First-principles data

third transition state for Si–N bond cleavage by aqueous HF in the silicon nitride cluster model Si(NH2)3-NHSi(OH)3, 3 further explicit waters, etchant at 1 mol/L, associative path; at this point: H transfer by B3LYP-D4/C-PCM → interatomic distance r(Si-N) for the bond to the departing group 2.065 angstrom, magnitude of the imaginary vibrational frequency 846 cm⁻¹
clean, dimerized Si0.5Ge0.5(100) with p(2x2) dimer buckling, C atom (bonded to H, N and C; one of 2 alike) of intact adsorbed pyridine, adsorbate coverage of 0.82 per nm² by PBEsol ΔSCF on r2SCAN+rVV10 geometries (remark: not checked against measurements; one random arrangement of the alloy; less sure, as electrons probably drifted into a level that the hole pulls down) → core-level C 1s binding-energy shift (relative to C bonded to H, N and C in gaseous pyridine) -0.63 eV
gas-phase reaction AlH2(CF3) → AlH(CF3) + H by a collision-limit estimate on ωB97M(2)//PBE0-D3(BJ) (remark: not checked against measurements) → upper limit of log10 k∞ (k∞ in s⁻¹) at 200 °C -22.8, upper limit of log10 k∞ (k∞ in s⁻¹) at 300 °C -15.9, upper limit of log10 k∞ (k∞ in s⁻¹) at 400 °C -11.1
W_4 cluster on the clean TiC(100) surface, without surface reaction by RPBE (remark: the same calculation in r2SCAN+rVV10 missed its lab check) → energy of the heaped or upright form less the flat-lying form 2.66 eV
outward H diffusion at RuAl(100) (Al-terminated), H coverage 1.4 nm⁻², lowest-energy subsurface site (depth ≤ 2.15 Å) → lowest-energy adsorption site by rev-vdW-DF2 (remark: not checked against measurements; has an imaginary mode, so a lower structure may lie near) → ZPE-uncorrected overall barrier 0.55 eV, ZPE correction to Ea 0.07 eV, ν0(300 °C) 1.9e+11 s⁻¹
SiHF2* → SiHF* + F* on Mo(111) by harmonic transition-state theory on r2SCAN+rVV10//rev-vdW-DF2 (remark: the same calculation in rev-vdW-DF2 missed its lab check on barriers) → log10 of the forward rate constant in s⁻¹ at 200 °C 8.1, log10 of the forward rate constant in s⁻¹ at 300 °C 9.0, log10 of the forward rate constant in s⁻¹ at 400 °C 9.7, base-10 logarithm of the per-site reverse rate constant in s⁻¹ at 300 °C and unit coverages 8.3
gas-phase protolysis MoO2Br2 + (CH3)2NNH2 → MoO2(CH3N(CH3)NH)Br + HBr by r2SCAN-D4//ωB97X-D3(BJ) (remark: the same calculation in ωB97M-V missed its lab check on transition metals' reaction enthalpies) → reaction enthalpy ΔHr (298 K) 3.7 kJ/mol
OSG (SiCOH) with two methyl groups per three Si atoms (modeled as Si27C18O45H54), reaction Si-O + HCl → Si-Cl + H-O of one molecule with one Si-O bond, scissile bond of 1.65 Å chosen to give a low-energy transition structure, attacked Si center bearing 3 O and 1 C, departing O 2-fold coordinated by Si with a bond angle of 127° by rev-vdW-DF2 on r2SCAN+rVV10 geometries (remark: not checked against measurements; the glass is a bond-switching model) → energy of the pre-reaction complex relative to the gas-phase molecule and the bare glass -0.15 eV
amorphous In-Ga-Zn-O (In:Ga:Zn = 5:1:3), O atom (bonded to 3 In; 2.65 Å from the defect) at an O vacancy (charge +2; the missing O was bonded to 1 Ga and 2 Zn; nearest metals Zn at 2.4 Å, Zn at 2.5 Å, Ga at 2.7 Å, In at 2.9 Å and Ga at 3.4 Å) by HSE06 on r2SCAN geometries (remark: such values missed their lab check; a learned potential made the glass) → C_Q (e²qQ/h) of ¹⁷O 5.47 MHz
P-doped amorphous SiO2 (PSG) with eight Si atoms for every P atom (simulation cell Si32P4O74), reaction P=O + NH3 → P(NH2)-OH of one molecule with one P=O bond, at one 1.46 Å bond picked as typical, with the attacked P bonded to O at 1.46, O at 1.55, O at 1.57 and O at 1.58 Å, and the double bond's O to 1 P, with the molecule beside it, before it reacts by r2SCAN+rVV10 (remark: the glass is a bond-switching model; other bonds change too) → q_Bader(attacked P) 3.76 e, AIM charge on the O of the double bond -1.48 e, net Bader charge on the reacting molecule's N -1.31 e, AIM charge on the hydrogen atom being transferred 0.46 e
CH2CH* → CH2C* + H* on Pt(111) by r2SCAN+rVV10//rev-vdW-DF2 (remark: the same calculation in rev-vdW-DF2 missed its lab check) → Ea from the adsorbed reactant 0.36 eV
the gas-phase dissociative ionization e⁻ + WCl5(NEtMe) → WCl4(NEtMe)⁺ + Cl + 2 e⁻ by B2GP-PLYP-D3(BJ)//ωB97X-D3(BJ) (remark: not checked against measurements) → thermochemical reaction threshold ΔE(0 K) 9.95 eV
thermal ALD of NiAl on Al/Ni-terminated NiAl(110) from Ni(acac)2, then Al(N(CH3)2)3, then H2, doses: 10 Pa for 2 s then 100 Pa for 10 s then 100 Pa for 10 s, with 5 s purges, acac: acetylacetonate by a mean-field microkinetic model on RPBE//rev-vdW-DF2 (worse than guessing on published processes) (remark: this model missed its lab check; the model has no sink for the precursor's carbon, so any that stays limits growth; saturation is unsure, as dense layers rebuild the surface; no growth of NiAl; that may be false, as this functional puts deposition too far uphill) → net Al loading per cycle at T = 100 °C 0.00 atoms/nm², net Ni loading per cycle at T = 100 °C 0.00 atoms/nm², net Al loading per cycle at T = 200 °C 0.00 atoms/nm², net Ni loading per cycle at T = 200 °C 0.00 atoms/nm²
additional H atom in a-Ta36Si14N50, gas-phase H2 in equilibrium with the half-filled most stable site, ideal-gas approximation, mean over simulation cells by PBEsol on rescaled r2SCAN geometries (remark: not checked against measurements; a cell of the glass isn't fully settled; a learned potential made the glass) → log₁₀(P_gas/1 bar) at T = 25 °C -9.3, log₁₀(P_gas/1 bar) at T = 100 °C -6.0, log₁₀(P_gas/1 bar) at T = 400 °C -0.1
Ti-alloyed polar Pca2₁ Hf0.5Zr0.5O2 with Ti on 6.25% of cation sites, ε = -2% (biaxial), (001) film, Hf15Zr15Ti2O64 SQS supercell, uniform P reversal, spacer and polar layers trading places by HSE06 on r2SCAN+rVV10 geometries (remark: not checked against measurements) → energy barrier for polarization reversal 62.7 meV per formula unit
gaseous Mo(PhEt)(CO)3, name: tricarbonyl(ethylbenzene)molybdenum by B2GP-PLYP-D3(BJ)//ωB97X-D3(BJ) (remark: not checked against measurements) → vertical ionization energy 7.59 eV, first adiabatic ionization energy 7.29 eV, electron affinity (adiabatic) 0.31 eV, VDE (anion) 0.92 eV
gaseous ReO2F2, name: difluorodioxorhenium by r2SCAN-D4//ωB97X-D3(BJ) (remark: not checked against measurements) → vertical ionization energy 9.93 eV, first adiabatic ionization energy 9.10 eV, vertical electron affinity EA_v 1.74 eV, electron affinity (adiabatic) 2.45 eV, VDE (anion) 3.21 eV
layered hexagonal AlN doped with 25 cat% Cr, held flat, relaxed lattice parameters and positions (zero stress), one Al36Cr12N48 SQS, no configurational averaging by HSE06 on r2SCAN+rVV10 geometries (remark: not checked against measurements; a structure has almost no gap, so the k-mesh may be too coarse; an electronic state is unsure) → energy difference from the wurtzite phase, E − E_wurtzite 31.5 meV per formula unit
free-standing (100) film of 6 cation layers cut from body-centred tetragonal (P42/mnm) GaN, hkl relative to a 5.5 Å × 5.5 Å × 3.2 Å cell, unpassivated by r2SCAN+rVV10 (remark: not checked against measurements) → average net cation charge from Bader analysis in cation layer 1 from the surface, mean of both surfaces 1.60 e, average net cation charge from Bader analysis in cation layer 2 from the surface, mean of both surfaces 1.63 e, average net cation charge from Bader analysis in cation layer 3 from the surface, mean of both surfaces 1.63 e
hexagonal Cu3P, DFT-r2SCAN optimised crystal structure by LAK + Boltzmann transport with a constant mean free path (remark: the same calculation in r2SCAN missed its lab check) → effective carrier density derived from the magnitude of the averaged Hall coefficient at 295 K 0.104 ×10²² cm⁻³, Hall mobility per nm of mean free path at 295 K 8.14 cm2/V·s
gaseous CuCl(thf)⁻, doublet, in loosely held pieces, anion of: chloro(tetrahydrofuran)copper by ωB97X-D3(BJ) → zero-point vibrational energy (ZPVE) 3.250 eV
α-Al2O3 in R-3c, rhombohedral, Al-site W, global-minimum configuration found for each charge state by r2SCAN meta-GGA (remark: the supercell may bias an open shell's anisotropy; not checked against measurements) → lowest eigenvalue of the elastic dipole tensor in charge state +2, with the Fermi level at the VBM (positive for lattice expansion) 7.5 eV, second-largest principal value of the elastic dipole tensor Pij at q = +2 with the Fermi level at the valence band edge (positive sign for expansion) 11.6 eV, largest principal value of the elastic dipole tensor in charge state +2 with the Fermi level at the VBM (positive for lattice expansion) 26.0 eV
O site occupied by Cl in a stack of amorphous Al2O3 between two Mo(110) contacts with an extra 6.2 O per nm², distance to the outermost electrode plane 1.5 Å, interface 1, neighbours: 1 Al, 3 Mo, sheet density 8.9×10¹³ cm⁻² by DFT (PBEsol) (remark: one site in one model; includes a wider rearrangement of the stack; only its sign was checked against measurements) → shift of the metal/oxide barrier for electrons (positive toward higher effective work function) -0.10 eV
the gas-phase dissociative ionization e⁻ + CF2ICF2I → CF2ICFI⁺ + F + 2 e⁻, parent molecule: tetrafluoro-1,2-diiodoethane by r2SCAN-D4//ωB97X-D3(BJ) → thermochemical reaction threshold ΔE(0 K) 12.71 eV
WSi2 in I4/mmm, C11b structure, under a constant hydrostatic pressure of 4 GPa, in tension along [001], other stresses relaxed, stress and strain counted from the hydrostatic state by r2SCAN meta-GGA → transverse strain along [100] at 1% tensile strain -0.2 %, transverse strain along [100] at 2.5% tensile strain -0.4 %, transverse strain along [100] at 5% tensile strain -0.9 %, transverse strain along [100] at 7.5% tensile strain -1.3 %
MeOH adsorbed on 4H-SiC(0001), with one OH on each top Si atom, coverage 1.02 per nm², intact by HSE06-D3//r2SCAN+rVV10 (remark: not checked against measurements; an idealized termination) → binding energy to the surface (negative if bound) -0.48 eV
low quartz (SiO2), Si-site Os, M_tot = 0 μ_B at q = 0, M_tot = 1 μ_B at q = -1, metastable state at q = -1 by r2SCAN meta-GGA (remark: the spin is unsure; a lower electronic state was found; such values missed their lab check) → Franck–Condon shift dFC in charge state 0, from the geometry of charge state -1 1.90 eV, Huang–Rhys factor for lattice relaxation after the charge-state change -1 → 0, evaluated in charge state 0 81, effective phonon energy at charge 0, 0/-1 configuration coordinate 20 meV, Franck–Condon shift dFC in charge state -1, from the geometry of charge state 0 1.59 eV, Huang–Rhys factor for lattice relaxation after the charge-state change 0 → -1, evaluated in charge state -1 52, effective phonon energy at charge -1, 0/-1 configuration coordinate 26 meV
elementary step CNH2* → NH2* + C* on the silicon-terminated (011) surface of PtSi (indexed with b < a < c) by optB88-vdW//rev-vdW-DF2 (remark: the same calculation in rev-vdW-DF2 missed its lab check; the surface itself rearranges; a much lower path may exist) → Ea from the adsorbed reactant 1.70 eV
LaPdIn2 in Cmcm, r2SCAN structure, axes a < c < b by HSE06 + Boltzmann transport with a constant mean free path (remark: the same calculation in r2SCAN missed its lab check; a component's sign depends on the scattering that is assumed) → ordinary RH at 295 K (H ∥ a, low-field limit, negative if electron-like) 1.96 ×10⁻¹⁰ m³/C, ordinary RH (B ∥ b, B → 0, 295 K) 3.74 ×10⁻¹⁰ m³/C, ordinary Hall coefficient R0 in the low-field limit (T = 295 K, H ∥ c, negative for electrons) 0.005 ×10⁻¹⁰ m³/C, direction-averaged ordinary low-field Hall coefficient RH at 295 K (negative for electrons) 1.90 ×10⁻¹⁰ m³/C
Mg-substituted polar orthorhombic ZrO2 with Mg on 3.12% of cation sites and 1.56% of the O sites vacant to compensate it, (111) film, +2% biaxial strain, one Zr31MgO63 SQS by r2SCAN+rVV10 → volume/cation 34.66 Å3, average polar anion displacement relative to the fluorite structure 0.246 angstrom, mean biaxial stress (tension positive) 6.2 GPa
gaseous BCl2I⁻, doublet, anion of: dichloroiodoborane by ωB97X-D3(BJ) → Hirshfeld atomic charge of B -0.15 e, Hirshfeld partial charge on each chlorine atom -0.26 e, Hirshfeld atomic charge of I -0.33 e, spin population (Hirshfeld) of the boron atom 0.65, integrated spin density on each Cl atom (Hirshfeld partitioning) 0.11, spin population (Hirshfeld) of the iodine atom 0.13
[Ni(H2O)6]²⁺ + C6H4N3⁻ = [Ni(C6H4N3)(H2O)5]⁺ + H2O (aqueous), ligand, in any protonation state: benzotriazole by r2SCAN-D4/SMD//B3LYP-D4 with no outer waters (remark: the same calculation in ωB97M-V/SMD missed its lab check; the method's mean absolute error on like measurements is 8.8 log units) → log10 of the complex formation constant at 25 °C 8.6